Computed values

When Pt on Zn's site in wurtzite ZnO (space group P63mc) (net spin 1 μB at charge +1 and 0 μB at charge 0) is calculated with DD-r2SCAN (remark: the spin is unsure; such values missed their lab check), the vertical photoionisation energy for electron release from charge state 0 is 2.21 eV, the vertical luminescence energy for valence-band hole capture, initial defect charge 0 is 1.14 eV and the vertical optical ionization energy, hole to the valence band, initial charge state +1 is 3.35 eV. We ran r2SCAN meta-GGA on an O atom (bonded to 2 In and 2 Zn; 3.75 Å from the defect) at interstitial H (charge -1; as a hydroxyl; nearest metals Ga at 2.3 Å, Zn at 2.4 Å, Zn at 2.7 Å, In at 2.8 Å and Ga at 2.8 Å) in amorphous phase of In-Ga-Zn-O with 1:3:2 cation stoichiometry (remark: such values missed their lab check; a learned potential made the glass; metals trap two of the electrons, and in HSE06 such forms are almost never as stable as charge +1; includes a lasting rearrangement of the glass; the sign means little, as η is near 1) and found that its electric quadrupole coupling constant C_Q of the O-17 nucleus is 1.76 MHz and its asymmetry parameter η of the electric field gradient tensor is 0.99.